Compound; System; Functional; Remark; Total electron-impact ionization cross section at 10 eV [Å²]; Total electron-impact ionization cross section at 12 eV [Å²]; Total electron-impact ionization cross section at 15 eV [Å²]; Total electron-impact ionization cross section at 20 eV [Å²]; Total electron-impact ionization cross section at 30 eV [Å²]; Total electron-impact ionization cross section at 50 eV [Å²]
gaseous WHEt5; name: pentaethylhydridotungsten; binary-encounter-Bethe (BEB) theory on Hartree-Fock orbitals with an ωB97M-V threshold; not checked against measurements; 0.317; 1.38; 4.45; 12.1; 23.2; 32.1